When the gas-phase reaction Mo(OiPr)5 → MoH(OiPr)4 + Me2CO is calculated with transition-state theory on PBE0-D3(BJ) (remark: not checked against measurements; the saddle lies below the separated products), the log10 of the high-pressure rate constant in s⁻¹ (200 °C) is -4.9, the log10 of the high-pressure rate constant in s⁻¹ (300 °C) is -1.7 and the log10 of the high-pressure rate constant in s⁻¹ (400 °C) is 0.5.
We ran HSE06 on r2SCAN geometries on an O atom (bonded to 3 Ga; 2.77 Å from the defect) (the lower in coupling of 2 such) at an O vacancy holding one H (charge +1; as H on metal; the missing O was bonded to 4 Ga; nearest metals Ga at 1.8 Å, Ga at 2.1 Å, Ga at 2.2 Å, Ga at 2.3 Å and Ga at 3.4 Å) in amorphous Ga₂O₃ (remark: such values missed their lab check; a learned potential made the glass; the sign means little, as η is near 1) and found that its quadrupole coupling C_Q of ¹⁷O is -4.30 MHz.
When LiIrAl2 in Fm-3m is calculated with r²SCAN (remark: not checked against measurements), the share of the projected density of states at the Fermi level (Li s orbitals) is 1 %, the share of the projected density of states at the Fermi level (Li p orbitals) is 2 %, the share of the projected density of states at the Fermi level (Ir s orbitals) is 2 %, the share of the projected density of states at the Fermi level (Ir p orbitals) is 4 %, the share of the projected density of states at the Fermi level (Ir d orbitals) is 32 % and the share of the projected density of states at the Fermi level (Al s orbitals) is 3 %.
We ran r2SCAN with a full core hole on an O atom (neighbours Ga at 1.83 Å (which has 4 O), Zn at 1.93 Å (4 O), In at 2.22 Å (6 O)) in amorphous multicomponent oxide with In, Ga and Zn cations in a mole ratio of 1:1:4 (defect-free, melt-quenched sample 4, broadened by 1 eV, energy scale aligned to the experimental peak of ZnO) (remark: such values missed their lab check; a learned potential made the glass) and found that its onset of the O K-edge absorption (where the cross-section reaches 0.25 Mb) is 531.72 eV, its centroid of the O K-edge absorption (over 528 to 548 eV) is 538.42 eV, its peak energy of the O K-edge absorption (1st of 3 peaks) is 533.7 eV, its peak energy of the O K-edge absorption (2nd of 3 peaks) is 536.6 eV and its peak energy of the O K-edge absorption (3rd of 3 peaks) is 538.8 eV.